| crystal | system | functional | remark | valence band edge relative to the wurtzite VBM, with levels aligned at the anions [eV] | CBO with respect to the wurtzite phase (anion-aligned, positive if higher than in wurtzite) [eV] |
|---|---|---|---|---|---|
| rock salt ZnO with uncompensated vacancies on 4.17% of the O sites | stress-free, Zn48O46 cell | HSE06 on r2SCAN+rVV10 geometries | not checked against measurements | 1.69 | 0.11 |
| Be-doped rocksalt Al0.67Sc0.33N with 18.8% cation substitution and charge-compensating vacancies on 6.25% of the nitrogen sites | stress-free, one quasi-random Al23Sc16Be9N45 cell | HSE06 on r2SCAN+rVV10 geometries | not checked against measurements | 0.41 | -0.20 |
| layered hexagonal (held flat) GaN with Lu on 25% of the cation sites | stress-free, one quasi-random Ga36Lu12N48 cell | HSE06 on r2SCAN+rVV10 geometries | not checked against measurements | 0.83 | -0.09 |
| rock salt GaN with Yb on 4.17% of the cation sites | stress-free, one quasi-random Ga46Yb2N48 cell | HSE06 on r2SCAN+rVV10 geometries | not checked against measurements; 4f levels left out | 0.27 | -1.19 |
| planar-constrained hexagonal h-Ga0.75Sc0.25N with 8.33% of the cations replaced by Gd | stress-free, one quasi-random Ga32Sc12Gd4N48 cell | HSE06 on r2SCAN+rVV10 geometries | not checked against measurements; 4f levels left out | 0.82 | -0.14 |
| rock-salt GaN co-doped with 12.5 at.% Ca and 12.5 at.% Zr (cation basis) | stress-free, one quasi-random Ga36Ca6Zr6N48 cell | HSE06 on r2SCAN+rVV10 geometries | not checked against measurements | -0.32 | 0.19 |
| rock-salt AlN co-doped with 16.7 at.% Ca and 16.7 at.% Zr (cation basis) | stress-free, one quasi-random Al32Ca8Zr8N48 cell | HSE06 on r2SCAN+rVV10 geometries | not checked against measurements | 0.05 | -0.05 |
| sphalerite-structure AlN:(Ca,Ti) with 25 at.% Ca and 25 at.% Ti relative to all cations | stress-free, one quasi-random Al24Ca12Ti12N48 cell | HSE06 on r2SCAN+rVV10 geometries | not checked against measurements | 0.22 | -0.37 |
| zb-ZnO:Sr with Sr on 16.7% of cation sites | stress-free, one quasi-random Zn40Sr8O48 cell | HSE06 on r2SCAN+rVV10 geometries | not checked against measurements | 0.02 | -0.04 |
| layered hexagonal (held flat) Al0.75Sc0.25N with O on 6.25% of the anion sites and compensating vacancies on 2.08% of the cation sites | stress-free, one quasi-random Al35Sc12N45O3 cell | HSE06 on r2SCAN+rVV10 geometries | not checked against measurements | 0.99 | -0.26 |
| ZnO with dual cation substitution by Na (16.7%) and Al (16.7%) in the layered-hexagonal (h-BN-type) phase, layers held planar | stress-free, one quasi-random Zn32Na8Al8O48 cell | HSE06 on r2SCAN+rVV10 geometries | not checked against measurements | -0.27 | 0.10 |
| layered hexagonal (held flat) AlN with B on 8.33% of the cation sites, with the dopants filling adjacent basal planes in turn | stress-free, Al44B4N48 cell | HSE06 on r2SCAN+rVV10 geometries | not checked against measurements | 0.53 | -0.24 |
| zb-Ga0.75Sc0.25N:Y with Y on 16.7% of cation sites | stress-free, one quasi-random Ga28Sc12Y8N48 cell | HSE06 on r2SCAN+rVV10 geometries | not checked against measurements | -0.07 | -0.14 |
| rock-salt AlN co-doped with 8.33 at.% B and 8.33 at.% Lu (cation basis) | stress-free, one quasi-random Al40B4Lu4N48 cell | HSE06 on r2SCAN+rVV10 geometries | not checked against measurements | 0.52 | 0.19 |
| zb-Al0.83Sc0.17N:Gd with Gd on 8.33% of cation sites | stress-free, one quasi-random Al36Sc8Gd4N48 cell | HSE06 on r2SCAN+rVV10 geometries | not checked against measurements; 4f levels left out | -0.07 | -0.57 |
| rock-salt GaN co-doped with 8.33 at.% Ca and 8.33 at.% Si (cation basis) | stress-free, one quasi-random Ga40Ca4Si4N48 cell | HSE06 on r2SCAN+rVV10 geometries | not checked against measurements | 0.02 | -0.30 |
| GaN with dual cation substitution by Zn (25%) and Si (25%) in the layered-hexagonal (h-BN-type) phase, layers held planar | stress-free, one quasi-random Ga24Zn12Si12N48 cell | HSE06 on r2SCAN+rVV10 geometries | not checked against measurements | 0.22 | -0.12 |
| rocksalt-structured AlN with substitutional Sc at a cation fraction of 41.7% | stress-free, one quasi-random Al28Sc20N48 cell | HSE06 on r2SCAN+rVV10 geometries | not checked against measurements | 1.10 | -0.87 |
| rocksalt-structured GaN with substitutional Gd at a cation fraction of 4.17% | stress-free, one quasi-random Ga46Gd2N48 cell | HSE06 on r2SCAN+rVV10 geometries | not checked against measurements; 4f levels left out | 0.28 | -1.23 |
| zinc blende GaN with Mg on 16.7% of the cation sites and Nb on 8.33% of the cation sites | stress-free, one quasi-random Ga36Mg8Nb4N48 cell | HSE06 on r2SCAN+rVV10 geometries | not checked against measurements | 0.44 | -0.53 |
| sphalerite-structure GaN:(Zn,Ta) with 16.7 at.% Zn and 8.33 at.% Ta relative to all cations | stress-free, one quasi-random Ga36Zn8Ta4N48 cell | HSE06 on r2SCAN+rVV10 geometries | not checked against measurements | 0.29 | -0.44 |
| zinc blende GaN with Ca on 16.7% of the cation sites and Hf on 16.7% of the cation sites | stress-free, one quasi-random Ga32Ca8Hf8N48 cell | HSE06 on r2SCAN+rVV10 geometries | not checked against measurements | -0.22 | -0.09 |
| planar-constrained hexagonal h-Ga0.75Sc0.25N with 8.33% of the cations replaced by Lu | stress-free, one quasi-random Ga32Sc12Lu4N48 cell | HSE06 on r2SCAN+rVV10 geometries | not checked against measurements | 0.84 | -0.10 |
| rocksalt-structured AlN with substitutional Cr at a cation fraction of 50% | stress-free, one quasi-random Al24Cr24N48 cell | HSE06 on r2SCAN+rVV10 geometries | not checked against measurements; an electronic state is unsure | -1.34 | -0.11 |